compound & space group & functional & remark & ΔE relative to I4̄2m [meV/atom] \\
\hline
Cu2ZnTiS4 & Pmn21 & DFT (PBE) & doubtful: it includes the strain energy of another functional's geometry & 1.39 \\